First-principles data

According to r2SCAN, a Zn atom (bonded to 4 O; 3.72 Å from the defect) at an O vacancy with one H 3.0 Å away (charge -1; as H on metal; the missing O was bonded to 2 Ga and 2 Zn; the metals nearest to the vacant site are Ga at 1.1 Å, Ga at 1.7 Å, Zn at 2.5 Å, Ga at 3.2 Å and Zn at 3.4 Å) in a-Ga-Zn-O (cation ratio Ga:Zn = 2:1) (remark: such values missed their lab check; a learned potential made the glass; metals trap two of the electrons; includes a lasting rearrangement of the glass) has a ⁶⁷Zn NMR quadrupolar coupling parameter C_Q of -24.1 MHz and a η (EFG) of 0.63. At the PBEsol on HSE06 geometries level, a Si vacancy with added 2 H (charge -2; 2.2 Å into the 4H-SiC from the interface; nearest its centre are H at 0.8 Å, H at 0.8 Å and C at 1.8 Å) in a stack of SiO2/4H-SiC(11-20) interface (remark: atoms' shifts narrowly missed their lab check; one small model of the interface) shows a defect-induced C 1s core-level binding-energy shift without final-state effects, for an individual atom 1.8 Å from the defect centre of -1.34 eV, a defect-induced C 1s core-level binding-energy shift without final-state effects, for an individual atom 1.9 Å from the defect centre of -1.41 eV, an initial-state ΔBE(C 1s) due to the defect (avg. of 2 atoms, 2.2 Å from defect center) of -2.38 eV, a defect-induced Si 2p core-level binding-energy shift without final-state effects, for an individual atom 2.8 Å from the defect centre of -0.85 eV, an initial-state Si 2p BE shift due to the defect for the atom with the 3rd highest of 3 distinct values 2.9 Å from its center of -1.52 eV and an initial-state ΔBE(Si 2p) due to the defect (single atom, 2nd highest ΔBE of 3 site types 2.9 Å from defect center) of -1.09 eV. At the r²SCAN+rVV10 level, the band of the N-C stretch of CH3 bonded to N (mixed with the C-C stretch of CH3 bonded to C; 2 modes per cell) at the reacting site after the step Si-H* + Hf(NEtMe)4 → Si-Hf(NEtMe)3* + HNEtMe on H-terminated Si(100)-(2×1) (one H per dimer atom) (A_cell = 1.2 nm²) (remark: the product may have lower forms) shows a weight of the assigned motion in the band of 45 %. According to rev-vdW-DF2, the PtSi(011) slab with one Nb atom substituted at the Pt site 4.0 Å below its Si-terminated surface (lattice parameters b < a < c) has a Nb height above the topmost atoms of the clean surface of -3.73 angstrom, an off-site displacement of Nb of 0.31 angstrom, a closest niobium–silicon contact distance of 2.48 angstrom, a closest niobium–platinum contact distance of 2.88 angstrom, a Bader charge on Nb of 0.91 e and a maximum atomic displacement d_max in the host of 0.22 angstrom. According to r2SCAN, the (Sr(Hf)–Ba(Hf)) defect complex in monoclinic HfO2 (defect charge -2, O site with CN = 3, host d(O–Hf) = 2.04–2.14 Å) (remark: such values missed their lab check, which had only other elements) has an initial-state shift in Hf 4f core-electron binding energy (ΔCEBE) from its perfect-crystal value, for a single atom 2.7 Å from the defect center of -0.18 eV. According to PBEsol on r²SCAN geometries, V(N) (q = 0) in NbN [P-6m2, No. 187] (remark: not checked against measurements) has an E_form vs. N2 of 4.63 eV. At the DD-PBE0 on HSE06 geometries level, Cu(La) in hexagonal La2O3 [P-3m1, No. 164] (charge +1, spin 1/2, about C1 symmetry, nucleus: La with 7 O at 2.29 to 2.70 Å, 2.68 Å from the atom with the most spin) (remark: a lower, rearranged state exists; the isotropic part lacks core polarization) shows an isotropic HFCC for lanthanum-139 of -14.3 MHz and an anisotropic HF constant b of ¹³⁹La (defined by A∥ = a + 2b) of 27.6 MHz. At the DD-PBE0 on HSE06 geometries level, the (V(As)–Si(As)) defect complex in zinc-blende GaAs (charge -1, spin 1/2, about C1 symmetry, nucleus: Ga with 3 As at 2.48 to 2.49 Å, with the most spin) (remark: this charge is never the stable one; the isotropic part lacks core polarization) shows a Fermi contact term for ⁶⁹Ga of 1937 MHz and a ⁶⁹Ga anisotropic hyperfine parameter b (A∥ = a + 2b) of 62.9 MHz. According to r²SCAN+rVV10, the band of the rock of NH2 bonded to Si (5 modes per cell) at the reacting site before the step N-H* + Hf(NEtMe)4 → N-Hf(NEtMe)3* + HNEtMe on β-Si3N4(0001) with surface densities of 6.0 nm⁻² for NH2 and 6.0 nm⁻² for NH (A_cell = 1.5 nm²) (remark: such values missed their lab check in r2SCAN+rVV10) has a vibrational wavenumber (harmonic, probing field normal to the surface) of 899 1/cm and an IR frequency in the harmonic approximation, with the E-field along the surface of 877 1/cm. According to HSE06 on r²SCAN geometries, an O atom (bonded to 1 In and 3 Zn; 3.94 Å from the defect) at an O vacancy holding two H (charge +2; as one H on metal and a hydroxyl; the missing O was bonded to 2 In and 2 Zn; nearest metals Zn at 1.9 Å, In at 2.1 Å, Zn at 2.6 Å, In at 3.0 Å and In at 3.6 Å) in a-In-Zn-O (cation ratio In:Zn = 1:1) (remark: such values missed their lab check; a learned potential made the glass) has a ¹⁷O C_Q of -1.95 MHz. According to r²SCAN+rVV10//rev-vdW-DF2, solid Al2(C5H10N)2H4 (C5H10N has SMILES C1CC[N-]CC1) (crystal of discrete molecules packed in P21/c, 2 f.u. in the primitive cell) (remark: the same calculation in rev-vdW-DF2 missed its lab check on differences between like compounds; melting and decomposition are ignored) has a log₁₀(P_sat/Pa) at 75 °C of 0.6. At the HSE06 ΔSCF level, an O atom (bonded to 3 Hf at 2.04 to 2.13 Å; 2.7 Å from the defect's centre; 1.7 Å into the amorphous HfO2 from the interface) at an O vacancy with added H (charge +3; 2.7 Å into the amorphous HfO2 from the interface) in a stack of amorphous HfO2 on amorphous InGaZnO4 (remark: atoms' shifts narrowly missed their lab check; one small model of the interface; includes a wider rearrangement of the stack; atoms move off their sites; the passivant doesn't stay bonded at the defect) shows an O 1s CLS vs. mean BE inside defect-free a-HfO2 of 0.92 eV. At the r²SCAN on HSE06 geometries level, Mn on Si's site in Si2N2O [Cmc21] (charge -1, spin 2, about C1 symmetry, nucleus: Si with 1 O at 1.64 Å and 3 N at 1.68 to 1.74 Å, 3.0 Å from the atom with the most spin) (remark: the isotropic part lacks core polarization) shows a ²⁹Si a_iso of -4.47 MHz and an A_dip(²⁹Si) (A∥ = A_iso + 2A_dip) of -0.58 MHz. At the rev-vdW-DF2 level, SiH2I adsorbed on Ni-terminated δ-Ni2Si(100) (axes b < a < c) precovered with 22.9 Ni per nm² (lateral cell area: 1.05 nm²) (remark: an adsorbed state may be short-lived) shows a net charge of the adsorbed species by Bader analysis of 0.21 e, a work function shift upon adsorption of -0.26 eV and a harmonic ν_max of the adsorbate of 2099 1/cm. At the ωB97M-V/C-PCM//B3LYP-D4 level, H3PO4-facilitated water attack on cluster-modeled SiO2 (Si(OH)2F-OSiH3) with Si-O bond rupture in an aqueous medium (associative attack at 1 molar etchant, with 3 more water molecules included explicitly) (remark: this method missed its lab check) shows a Gibbs energy change ΔG for forming the prereaction complex from the separated reactants at 25 °C of 18.4 kJ mol⁻¹. At the PBEsol level, the band of the symmetric Mo-F stretch of F bonded to Mo (one mode per cell) at the reacting site after the step O-H* + O-MoF5* → (O)2MoF4* + HF (earlier: MoF6 binds at O-H and loses F as HF) on hydroxylated α-Al2O3(0001), with 15.3 bridging OH per nm² (1.4 nm² cell) (remark: not checked against measurements; the product may have lower forms; less sure, as it couples to atoms that were held; rough, from few k-points) shows an infrared intensity per cell, sum of the two in-plane polarizations of 200 km/mol. At the binary-encounter-Bethe (BEB) theory on Hartree-Fock orbitals with an ωB97M-V threshold level, gaseous IrCl2Br2 (name: dibromodichloroiridium) (remark: not checked against measurements; its ionization threshold is unsure; a ground state's spin is unsure) shows a total electron impact ionisation cross-section at 10 eV of 0.0744 Å², a total electron impact ionisation cross-section at 12 eV of 0.447 Å² and a total electron impact ionisation cross-section at 15 eV of 2.47 Å². According to HSE06, the (N(i)–N(i)) defect complex in 2H-AlN (charge -1, spin 1/2, about C1 symmetry, nucleus: Al with 4 N at 1.82 to 1.90 Å, 4.18 Å from the atom with the most spin) has a ²⁷Al nuclear quadrupole coupling constant (NQCC) of -5.11 MHz, a quadrupole asymmetry parameter of 0.60, a Voronoi atomic spin population ρ of 0.006 electrons, a spin-up minus spin-down s occupation in the atom's PAW sphere of 0.001 electrons, a site-projected net spin of p character (PAW sphere) of 0.003 electrons and a d-projected spin magnetization within the atom's PAW sphere of 0.002 electrons. At the PBEsol level, the band of the bend of OH bonded to Si (mixed with the Si-O stretch of OH bonded to Si; 2 modes per cell) at the reacting site after the step O-HfI3* + H2O → O-HfI2(OH)* + HI (earlier: HfI4 binds at O-H and loses I as HI) on α-cristobalite SiO2(101) surface with 4.9 single silanol groups per nm² (A_cell = 1.6 nm²) (remark: such values missed their lab check in r2SCAN+rVV10; the product may have lower forms) shows an ω_harm (intensity-weighted mean) of 900 1/cm. According to r2SCAN, an O atom (neighbours Zn at 1.95 Å (which has 5 O), In at 2.10 Å (6 O), In at 2.20 Å (5 O), In at 2.36 Å (6 O); 2.47 Å from the defect) at interstitial H (charge -1; as H on metal; nearest metals Zn at 2.0 Å, In at 2.0 Å, Zn at 2.0 Å, Zn at 2.3 Å and Zn at 3.1 Å) in amorphous In-Zn oxide (In:Zn = 2:1) (remark: not checked against measurements; a learned potential made the glass; it may ionize in a larger cell; usually not the lowest form at this charge; without the cell's charged background, about 0.2 eV higher per unit of positive charge; with the core hole its sign may differ) has an initial-state contribution to the O 1s binding energy shift from the average over O atoms in the defect-free film of -0.35 eV and an initial-state chemical shift of the O 1s XPS binding energy from the same atom's defect-free value of -0.32 eV. According to RPBE//r²SCAN+rVV10, the reaction O-H* + O-GaEt2* → (O)2GaEt* + C2H6 (later ligand exchange; following O-H* + GaEt3 → O-GaEt2* + C2H6; the grafted Ga is bonded to two O of the surface) on a-InGaZnO4 surface, OH coverage 6.9 nm⁻² (lateral cell area of 1.16 nm²) (remark: not checked against measurements; one patch of a glass that a learned potential made) has a ΔE_rxn (separated products) of -0.59 eV and a reaction energy to the adsorbed products, before desorption of 1.11 eV. According to DD-PBE0 on HSE06 geometries, Hg(Mg) in MgO [Fm-3m, No. 225] (charge +1, spin 1/2, about D4h symmetry, nucleus: O with 5 Mg at 2.09 to 2.17 Å and 1 Hg at 2.17 Å, 2.17 Å from the atom with the most spin, mean of 4 alike) has an a_iso(¹⁷O) of -41.3 MHz, a ¹⁷O anisotropic HFCC A_aniso (A∥ = A_iso + 2A_aniso) of -32.7 MHz, a quadrupolar coupling constant χ of oxygen-17 of -5.98 MHz and a Voronoi atomic spin population ρ of 0.189 electrons. At the LAK on r²SCAN geometries level, BAs (F-43m) with Ge on 1.56% of the As sites (5.7×10²⁰ cm⁻³) (periodic array of neutral dopants, at the undoped r2SCAN lattice, no spin-orbit coupling) (remark: the same calculation in HSE06 missed its lab check) shows an optical effective mass of holes m*_opt of 0.348 m0 and an unscreened plasma frequency of 1.50 eV. According to HSE06//r²SCAN+rVV10, the Cl monomer on monolayer MoTe2 (remark: the same calculation in r2SCAN+rVV10 missed its lab check on barriers) has a hopping barrier along the easiest diffusion direction of 0.209 eV.